Simulation summary

crystal, symmetry, functional, theoretical Eg [eV]
GaPSe4, P-42c, HSEsol+SOC, 2.42